Relaxed structures from a DFT study of interstitial H in amorphous In-Ga-Zn oxide (In:Ga:Zn = 4:1:1)

They can include metastable forms and reference structures, such as a clean host or a free molecule. Learned potentials proposed many of the starting structures, and made any amorphous part.

A periodic cell (Ga12HIn48O102Zn12, charge +1), relaxed in r2SCAN:
175
Lattice="13.1555 0 0 0 13.1555 0 0 0 13.1555" pbc="T T T"
O 1.091 0.627 0.193
O 4.921 3.424 0.162
In 3.276 7.376 0.181
In 7.062 6.881 0.387
In 8.889 3.735 0.464
O 9.586 11.147 0.536
Ga 11.454 1.529 0.746
In 6.016 1.681 0.759
O 2.329 5.491 0.82
O 1.241 8.089 0.83
O 2.483 11.537 0.806
O 9.624 1.726 0.984
In 2.99 0.472 1.084
In 10.528 6.629 1.123
O 11.654 12.915 1.173
O 12.227 5.409 1.278
In 0.403 11.945 1.273
O 7.419 0.165 1.539
In 3.725 4.2 1.628
O 8.905 7.936 1.589
O 5.466 10.692 1.584
O 7.376 3.062 1.786
In 3.466 9.976 1.888
O 9.755 4.75 2.103
O 6.424 5.898 2.068
In 0.712 6.501 2.126
O 2.755 2.381 2.215
O 12.097 2.497 2.183
O 3.786 7.931 2.202
O 4.764 0.529 2.374
In 10.33 11.659 2.405
H 6.064 9.354 2.543
O 12.178 10.719 2.481
Ga 11.786 4.264 2.663
O 1.276 0.043 2.915
In 8.567 1.527 2.857
In 6.253 12.136 2.867
O 11.924 7.393 3.039
In 0.813 2.2 3.156
In 7.8 4.856 3.194
O 6.378 8.721 3.236
O 0.568 4.364 3.314
O 8.534 10.903 3.322
In 5.096 6.911 3.388
O 2.006 10.166 3.399
In 8.495 8.742 3.452
O 3.937 5.001 3.558
O 10.08 0.101 3.83
In 3.826 1.631 3.942
In 12.353 9.29 3.856
O 1.616 6.935 4.004
O 7.296 0.383 4.226
O 8.72 6.589 4.268
O 8.347 3.116 4.371
O 11.17 4.603 4.442
O 5.401 2.805 4.481
O 5.386 11.111 4.472
In 1.669 11.916 4.589
In 2.111 5.001 4.706
In 10.79 6.721 4.674
O 10.323 8.932 4.716
O 6.3 5.655 4.751
Zn 8.594 12.209 4.818
O 12.849 1.903 4.941
In 2.437 8.693 4.878
O 2.271 2.751 5.019
In 11.715 0.238 5.122
O 3.156 0.159 5.224
O 4.593 8.123 5.241
O 12.813 11.623 5.269
Ga 5.096 4.381 5.397
Ga 5.87 9.543 5.386
O 7.554 8.644 5.54
Zn 9.493 4.03 5.553
O 0.196 8.851 5.6
In 6.941 1.957 5.656
Ga 7.401 6.717 5.86
In 12.479 3.728 5.975
O 2.751 10.611 5.965
In 4.536 12.08 6.218
O 3.746 5.274 6.326
O 0.849 5.071 6.388
In 9.304 9.38 6.54
O 8.816 11.46 6.539
Ga 1.876 1.859 6.613
O 8.411 5.369 6.674
O 11.452 6.623 6.653
In 0.423 7.077 6.774
O 2.461 7.753 6.776
Zn 12.753 10.304 6.797
O 5.77 0.564 6.913
O 8.467 1.282 6.89
O 5.965 3.592 6.931
O 10.668 3.682 7.019
Ga 4.235 7.097 6.981
O 5.773 10.514 7.004
O 11.187 0.41 7.125
O 6.133 6.967 7.283
O 1.443 0.245 7.434
O 0.291 2.585 7.534
O 11.006 9.969 7.68
Zn 9.995 2.044 7.784
O 3.165 2.543 7.813
Ga 2.519 10.454 7.787
Zn 10.52 11.84 7.756
In 7.583 12.773 7.776
In 10.069 5.772 7.986
O 8.992 7.979 8.075
Zn 12.853 0.492 8.196
O 3.652 11.933 8.227
O 0.787 10.504 8.258
In 5.154 2.027 8.376
In 3.104 4.586 8.378
In 7.136 4.572 8.411
O 3.854 6.52 8.804
O 0.511 7.218 8.822
Zn 7.124 7.797 8.849
O 3.526 9.303 8.827
In 5.161 10.607 9.117
O 9.031 4.507 9.226
O 9.13 12.059 9.217
In 2.496 0.229 9.296
O 6.892 2.626 9.255
Ga 0.4 3.208 9.259
In 10.427 8.773 9.518
O 6.555 12.224 9.461
O 11.971 12.403 9.472
O 9.967 1.671 9.682
O 1.487 4.614 9.701
In 2.29 7.86 9.694
O 6.822 9.487 9.698
O 12.017 4.051 9.792
O 6.888 6.107 9.924
O 10.511 6.666 9.912
O 4.264 1.087 10.052
O 0.807 1.579 10.084
O 4.423 4.033 10.065
In 12.489 6.09 10.058
Ga 10.394 13.107 10.12
In 0.11 10.818 10.245
Ga 7.916 10.905 10.298
O 12.156 9.107 10.508
Zn 8.093 2.25 10.631
In 4.937 5.989 10.714
O 1.693 12.135 10.708
Zn 10.915 2.951 10.908
Zn 8.913 5.459 10.898
O 9.377 9.896 10.91
O 1.571 9.274 11.111
O 4.667 11.251 11.186
Zn 5.657 13.043 11.162
O 2.922 6.615 11.328
In 4.023 2.59 11.567
O 9.217 3.461 11.66
O 0.067 6.39 11.902
In 2.746 10.817 11.917
O 10.259 13.062 11.896
O 7.104 1.219 12.021
Ga 0.71 1.718 11.963
In 1.618 5.062 11.955
O 7.282 11.555 11.954
O 2.037 3.048 12.167
O 12.112 2.226 12.313
In 13.046 8.556 12.423
O 12.939 10.827 12.634
O 4.424 0.786 12.727
O 5.195 6.527 12.69
O 7.235 8.743 12.719
In 5.812 10.204 12.692
Zn 11.248 11.627 12.68
O 8.765 5.85 12.811
In 9.249 9.223 12.921
In 8.474 12.969 12.937
O 11.06 8.196 13.05
O 3.875 9.346 12.969

A periodic cell (Ga12HIn48O102Zn12, charge +1), relaxed in HSE06:
175
Lattice="13.1555 0 0 0 13.1555 0 0 0 13.1555" pbc="T T T"
O 1.117 0.624 0.182
O 4.885 3.409 0.193
In 3.291 7.376 0.17
In 7.065 6.882 0.376
In 8.902 3.737 0.471
O 9.597 11.139 0.545
In 6.02 1.692 0.749
Ga 11.457 1.528 0.764
O 2.33 5.498 0.794
O 1.244 8.079 0.803
O 2.49 11.538 0.807
O 9.637 1.742 1.014
In 3 0.468 1.074
In 10.532 6.635 1.134
O 11.664 12.913 1.178
O 12.233 5.435 1.292
In 0.413 11.953 1.272
O 7.414 0.164 1.539
In 3.652 4.168 1.628
O 8.937 7.945 1.602
O 5.458 10.706 1.589
O 7.383 3.061 1.77
In 3.476 9.965 1.874
O 9.75 4.766 2.087
O 6.463 5.932 2.074
In 0.724 6.52 2.108
O 2.733 2.353 2.234
O 12.126 2.512 2.168
O 3.824 7.925 2.162
O 4.761 0.556 2.361
In 10.353 11.654 2.408
O 12.199 10.729 2.524
H 6.068 9.35 2.566
Ga 11.83 4.272 2.666
O 1.25 0.033 2.921
In 8.562 1.526 2.853
In 6.21 12.171 2.86
O 11.921 7.386 3.055
In 0.803 2.183 3.181
In 7.809 4.86 3.18
O 6.382 8.716 3.247
O 0.597 4.351 3.292
O 8.605 10.867 3.329
In 5.09 6.892 3.371
O 2.067 10.161 3.401
O 3.924 4.987 3.53
In 8.494 8.731 3.453
O 10.093 0.092 3.832
In 12.313 9.267 3.862
In 3.812 1.624 3.951
O 1.644 6.938 3.964
O 7.308 0.387 4.212
O 8.719 6.57 4.274
O 8.332 3.118 4.363
O 11.172 4.604 4.426
O 5.372 2.781 4.53
O 5.461 11.124 4.491
In 1.678 11.9 4.57
In 2.113 5.006 4.686
O 6.288 5.639 4.741
In 10.781 6.706 4.673
O 10.316 8.902 4.732
Zn 8.59 12.184 4.795
O 12.793 1.93 4.931
In 2.431 8.688 4.875
O 2.255 2.722 5.032
In 11.718 0.241 5.123
O 3.205 0.088 5.155
O 4.578 8.114 5.209
O 12.843 11.663 5.294
Ga 5.109 4.369 5.427
Ga 5.868 9.52 5.377
Zn 9.479 4.04 5.547
O 7.558 8.636 5.537
O 0.184 8.843 5.588
In 6.943 1.938 5.65
Ga 7.384 6.709 5.846
In 12.456 3.738 5.977
O 2.735 10.601 5.969
In 4.543 12.055 6.216
O 0.812 5.094 6.316
O 3.746 5.258 6.326
In 9.297 9.382 6.535
O 8.789 11.455 6.539
O 11.445 6.61 6.643
Ga 1.871 1.931 6.667
O 8.397 5.38 6.682
In 0.416 7.076 6.771
O 2.453 7.734 6.751
Zn 12.755 10.305 6.786
O 5.775 0.547 6.917
O 8.442 1.287 6.919
O 5.993 3.584 6.946
O 10.653 3.677 7.007
Ga 4.223 7.085 6.957
O 5.717 10.465 7.004
O 11.195 0.399 7.124
O 6.113 6.994 7.249
O 1.476 0.305 7.465
O 0.296 2.632 7.543
O 10.996 9.976 7.668
Zn 9.999 2.036 7.784
O 3.207 2.591 7.812
Ga 2.51 10.472 7.787
Zn 10.495 11.841 7.758
In 7.584 12.767 7.783
In 10.043 5.814 7.975
O 8.994 7.998 8.075
Zn 12.864 0.457 8.193
O 3.652 11.937 8.226
O 0.778 10.549 8.252
In 5.172 2.008 8.367
In 3.142 4.597 8.418
In 7.154 4.553 8.425
O 3.855 6.533 8.796
O 0.514 7.218 8.814
Zn 7.109 7.801 8.82
O 3.487 9.321 8.844
In 5.143 10.597 9.116
O 9.044 4.537 9.223
O 9.122 12.047 9.226
In 2.509 0.219 9.317
O 6.862 2.647 9.298
Ga 0.417 3.206 9.28
O 6.548 12.206 9.449
In 10.432 8.786 9.516
O 11.967 12.411 9.492
O 9.959 1.661 9.689
O 1.499 4.622 9.689
In 2.281 7.864 9.698
O 6.792 9.479 9.697
O 12.044 4.042 9.836
O 6.868 6.103 9.887
O 10.544 6.686 9.874
O 4.258 1.11 10.047
In 12.496 6.078 10.041
O 0.835 1.586 10.101
O 4.408 4.063 10.119
Ga 10.383 13.099 10.127
In 0.118 10.825 10.242
Ga 7.896 10.881 10.298
O 12.139 9.152 10.518
Zn 8.09 2.24 10.65
In 4.945 6.009 10.708
O 1.704 12.118 10.703
Zn 10.914 2.937 10.918
Zn 8.919 5.454 10.904
O 9.34 9.853 10.907
O 1.56 9.278 11.111
O 4.662 11.24 11.19
Zn 5.646 13.035 11.159
O 2.934 6.634 11.319
In 4.015 2.6 11.578
O 9.216 3.463 11.672
In 1.63 5.085 11.934
O 0.081 6.402 11.868
In 2.742 10.808 11.92
O 7.272 11.539 11.95
O 10.226 13.045 11.899
O 7.107 1.198 12.035
Ga 0.715 1.733 11.977
O 2.032 3.074 12.162
O 12.11 2.197 12.321
In 13.041 8.561 12.413
O 4.424 0.8 12.723
O 5.212 6.552 12.665
In 5.807 10.203 12.703
O 12.943 10.831 12.655
Zn 11.254 11.642 12.691
O 8.754 5.854 12.805
O 7.24 8.762 12.777
In 9.257 9.22 12.931
In 8.455 12.932 12.943
O 11.062 8.188 13.048
O 3.875 9.35 12.966

A periodic cell (Ga12HIn48O102Zn12, charge +1), relaxed in r2SCAN:
175
Lattice="13.1555 0 0 0 13.1555 0 0 0 13.1555" pbc="T T T"
O 1.214 0.602 0.208
O 4.977 3.388 0.218
In 3.337 7.399 0.259
In 8.736 3.319 0.409
In 7.01 6.95 0.443
O 9.614 10.989 0.51
Ga 11.537 1.428 0.842
In 6.054 1.619 0.846
O 2.4 5.512 0.809
O 2.485 11.513 0.868
In 3.102 0.41 1.113
O 9.727 1.61 1.133
O 0.899 8.142 1.143
O 12.155 5.188 1.242
In 10.556 6.585 1.23
O 11.67 12.803 1.195
In 0.431 11.939 1.304
O 5.293 11.072 1.414
O 7.472 0.099 1.579
O 8.832 7.8 1.593
In 3.848 4.232 1.686
O 9.411 4.824 1.741
O 7.338 2.933 1.95
O 6.286 5.827 2.03
In 0.716 6.211 2.016
In 3.614 10.029 1.994
O 2.83 2.393 2.221
O 12.19 2.381 2.276
O 3.754 7.958 2.261
O 4.821 0.544 2.415
In 10.399 11.407 2.415
O 12.332 10.664 2.58
Ga 11.909 4.149 2.729
O 1.346 0.034 2.933
O 11.876 7.256 2.924
In 6.343 12.022 2.888
In 8.598 1.412 2.954
In 7.751 4.8 3.121
In 0.045 8.903 3.141
In 0.929 2.159 3.219
O 0.645 4.349 3.265
O 8.445 10.878 3.26
In 5.131 6.962 3.425
In 8.359 8.687 3.413
O 1.979 10.09 3.406
O 6.304 8.722 3.49
O 3.901 5.053 3.611
O 10.107 13.107 3.802
O 1.533 6.997 3.888
In 3.866 1.622 3.963
O 7.32 0.306 4.319
O 8.7 6.46 4.258
O 8.399 3.067 4.398
O 11.161 4.613 4.38
O 5.194 11.084 4.38
O 5.423 2.816 4.487
In 10.774 6.86 4.626
O 10.105 8.895 4.645
In 1.628 11.911 4.602
In 2.089 5.079 4.737
O 6.273 5.616 4.756
Zn 8.645 12.09 4.793
O 12.857 1.946 4.96
O 2.29 2.785 5.031
In 2.459 8.671 4.971
In 11.686 0.294 5.09
O 3.093 0.214 5.275
Ga 5.869 9.499 5.258
Ga 5.069 4.367 5.417
O 4.541 8.082 5.383
O 0.151 8.818 5.385
O 12.877 11.82 5.427
Zn 9.494 4.127 5.508
In 6.968 1.967 5.665
Ga 7.401 6.659 5.829
O 7.48 8.546 5.787
In 12.443 3.735 6.012
O 2.714 10.621 5.957
In 4.504 12.082 6.168
O 0.758 5.14 6.337
O 3.709 5.229 6.37
In 9.307 9.317 6.517
O 8.826 11.424 6.54
Ga 1.916 1.837 6.605
O 11.375 6.66 6.613
Zn 12.672 10.232 6.581
O 8.398 5.346 6.688
In 0.306 7.153 6.744
O 2.377 7.639 6.782
O 5.727 0.573 6.883
O 5.815 10.582 6.912
O 5.948 3.577 6.957
O 10.631 3.716 7.039
Ga 4.192 7.046 7.016
O 11.091 0.46 7.093
O 8.334 1.347 7.096
O 6.122 6.728 7.381
O 1.435 0.255 7.473
O 0.325 2.603 7.531
O 10.992 9.954 7.651
In 7.508 12.67 7.685
Zn 9.96 2.064 7.814
Ga 2.416 10.554 7.778
Zn 10.496 11.832 7.754
O 3.183 2.513 7.855
In 10.045 5.775 7.981
Zn 12.804 0.42 8.051
O 8.993 7.955 8.132
O 0.669 10.446 8.162
O 3.608 11.971 8.2
In 5.224 2.013 8.38
In 3.07 4.555 8.4
In 7.037 4.734 8.386
Zn 7.085 7.961 8.678
O 3.45 9.325 8.719
O 3.777 6.529 8.831
O 0.419 7.311 8.809
In 5.089 10.611 9.036
O 9.069 12.095 9.21
In 2.483 0.283 9.318
Ga 0.389 3.154 9.271
O 8.879 4.669 9.296
O 6.454 12.255 9.404
O 11.906 12.447 9.409
O 6.695 2.922 9.507
In 10.396 8.79 9.517
In 2.223 7.917 9.638
O 1.408 4.654 9.683
O 6.748 9.549 9.673
O 9.94 1.747 9.767
O 12.004 3.985 9.813
O 10.68 6.665 9.841
In 12.613 5.996 10.041
O 6.706 6.419 10.001
O 4.274 1.119 10.067
Ga 10.334 13.138 10.119
O 0.881 1.605 10.159
O 4.244 4.14 10.189
In 0.059 10.838 10.158
Ga 7.842 10.983 10.289
Zn 8.204 2.587 10.595
O 11.989 9.286 10.636
O 1.67 12.088 10.64
In 4.775 6.071 10.762
H 7.309 6.558 10.792
O 9.222 9.87 10.884
Zn 11.027 2.886 11.043
Zn 9.362 5.583 10.954
O 1.472 9.251 11.097
O 4.522 11.175 11.128
Zn 5.465 12.932 11.088
O 2.842 6.748 11.374
In 4.102 2.609 11.614
O 9.466 3.783 11.743
In 1.686 5.067 11.932
O 0.095 6.378 11.935
O 7.152 11.81 11.878
O 10.299 12.976 11.895
Ga 0.792 1.73 12.031
In 2.604 10.788 11.979
O 8.457 6.737 12.12
O 2.099 3.073 12.214
O 7.592 1.719 12.367
O 12.179 2.146 12.412
In 12.982 8.561 12.445
O 4.571 0.748 12.699
O 5.155 6.526 12.723
In 5.717 10.335 12.678
O 13.014 10.806 12.681
Zn 11.254 11.489 12.674
In 9.154 8.998 12.812
O 3.786 9.362 13.029
In 8.545 12.952 12.988
O 11.036 8.105 13.082
O 7.084 8.95 13.062

A periodic cell (Ga12HIn48O102Zn12, charge +1), relaxed in HSE06:
175
Lattice="13.1555 0 0 0 13.1555 0 0 0 13.1555" pbc="T T T"
O 1.244 0.595 0.21
In 3.524 7.339 0.216
O 4.916 3.371 0.256
In 8.736 3.325 0.403
In 7.091 6.955 0.423
O 9.597 11.016 0.518
In 6.05 1.641 0.846
O 2.407 5.564 0.785
O 2.455 11.489 0.843
Ga 11.537 1.456 0.867
In 3.124 0.37 1.09
O 9.739 1.661 1.177
O 0.773 8.213 1.196
O 11.663 12.827 1.198
O 12.171 5.25 1.285
In 10.569 6.627 1.271
In 0.413 11.953 1.294
O 5.243 11.04 1.456
O 7.465 0.1 1.57
O 9.329 4.91 1.641
O 8.863 7.854 1.59
In 3.682 4.141 1.673
O 7.339 2.938 1.938
In 3.544 9.979 1.945
O 6.354 5.902 2.018
In 0.748 6.273 1.997
O 2.792 2.307 2.246
O 3.781 7.928 2.201
O 12.236 2.41 2.27
O 4.825 0.545 2.383
In 10.384 11.432 2.418
O 12.319 10.713 2.631
Ga 12.007 4.173 2.748
In 8.584 1.423 2.948
In 6.326 12.034 2.878
O 11.831 7.297 2.969
O 1.258 13.152 2.964
In 7.754 4.811 3.09
In 0.008 8.925 3.142
O 0.731 4.346 3.204
In 0.92 2.114 3.272
O 8.465 10.88 3.262
In 5.134 6.934 3.394
In 8.352 8.7 3.403
O 1.986 10.076 3.416
O 3.89 5.028 3.547
O 6.316 8.677 3.518
O 10.104 13.104 3.823
O 1.55 7.029 3.855
In 3.871 1.574 3.97
O 7.325 0.332 4.297
O 8.694 6.442 4.256
O 8.389 3.081 4.378
O 11.177 4.628 4.355
O 5.393 2.776 4.526
O 5.359 11.098 4.457
In 1.636 11.891 4.604
In 2.115 5.103 4.682
O 6.258 5.582 4.734
In 10.746 6.865 4.65
O 10.05 8.884 4.684
Zn 8.608 12.089 4.803
O 12.786 1.993 4.97
O 2.283 2.717 5.024
In 2.446 8.672 4.984
In 11.665 0.32 5.098
O 3.193 0.065 5.159
O 4.507 8.025 5.327
Ga 5.849 9.442 5.272
Ga 5.081 4.338 5.437
O 0.136 8.818 5.395
Zn 9.5 4.12 5.491
O 12.928 11.917 5.578
In 6.982 1.961 5.658
Ga 7.384 6.629 5.804
O 7.446 8.51 5.83
In 12.435 3.788 6.01
O 2.659 10.597 5.987
O 0.724 5.216 6.176
In 4.538 12.036 6.199
O 3.698 5.197 6.352
In 9.245 9.314 6.532
O 11.377 6.642 6.618
Zn 12.615 10.193 6.563
O 8.708 11.415 6.569
Ga 1.883 1.984 6.683
O 8.407 5.349 6.681
In 0.312 7.151 6.736
O 2.381 7.635 6.777
O 5.761 0.561 6.909
O 5.988 3.562 6.95
O 10.637 3.704 7.022
Ga 4.183 7.001 6.97
O 5.622 10.396 6.956
O 11.133 0.353 7.111
O 8.393 1.365 7.057
O 6.099 6.688 7.353
O 1.486 0.388 7.502
O 0.459 2.878 7.522
O 10.948 9.95 7.628
Zn 10.059 2.013 7.801
O 3.25 2.585 7.843
Ga 2.367 10.62 7.803
Zn 10.38 11.8 7.764
In 7.541 12.773 7.76
Zn 12.918 12.845 7.812
In 10.041 5.773 7.972
O 8.989 7.962 8.145
O 0.586 10.774 8.141
O 3.6 11.996 8.213
In 5.225 2.017 8.379
In 3.077 4.571 8.441
In 7.072 4.709 8.363
Zn 7.064 7.956 8.636
O 3.78 6.539 8.816
O 0.449 7.289 8.794
O 3.297 9.409 8.834
In 5.047 10.579 9.046
O 9.046 12.131 9.244
Ga 0.412 3.145 9.306
O 8.893 4.667 9.284
In 2.467 0.294 9.355
O 6.435 12.219 9.391
O 6.723 2.897 9.473
In 10.379 8.774 9.526
O 11.889 12.355 9.469
O 1.432 4.668 9.73
In 2.214 7.891 9.687
O 6.721 9.534 9.665
O 9.973 1.745 9.758
O 10.695 6.651 9.812
O 12.046 3.99 9.854
In 12.618 6.007 10.043
O 6.736 6.404 9.954
O 4.265 1.138 10.069
Ga 10.367 13.145 10.123
O 0.98 1.662 10.232
O 4.266 4.136 10.206
In 0.036 10.826 10.255
Ga 7.809 10.964 10.285
Zn 8.227 2.595 10.584
O 12.026 9.198 10.578
O 1.687 12.054 10.641
In 4.825 6.06 10.709
H 7.33 6.573 10.746
Zn 9.371 5.583 10.948
O 9.224 9.886 10.871
Zn 11.039 2.889 11.053
O 1.45 9.232 11.146
O 4.54 11.155 11.149
Zn 5.442 12.924 11.072
O 2.914 6.742 11.371
In 4.088 2.614 11.628
O 9.466 3.781 11.74
In 1.707 5.1 11.919
O 0.131 6.407 11.913
O 7.14 11.803 11.876
O 10.258 13.028 11.902
O 8.447 6.796 12.035
In 2.628 10.754 11.955
Ga 0.816 1.779 12.088
O 2.12 3.124 12.297
O 7.591 1.735 12.38
O 12.193 2.153 12.436
In 12.951 8.561 12.458
O 5.274 6.498 12.646
O 4.578 0.753 12.693
In 5.724 10.346 12.72
O 12.951 10.825 12.656
Zn 11.218 11.561 12.696
In 9.157 9.03 12.805
O 3.799 9.336 13.01
In 8.508 12.959 12.971
O 11.012 8.099 13.061
O 7.096 8.969 13.077
